{"compound": "baddeleyite-type hafnium(IV) oxide", "system": "Li-N pair (Li_{i}–N_{O}), charge -1, spin 1/2, on the O site with 4 Hf at a mean 2.20 Å, about C1 symmetry, nucleus: Hf with 7 O at 2.11 to 2.26 Å and 1 Li at 2.80 Å, with the most spin", "method": "r2SCAN on HSE06 geometries", "remark": "this charge is never the stable one", "Voronoi spin population of the atom [electrons]": 0.216}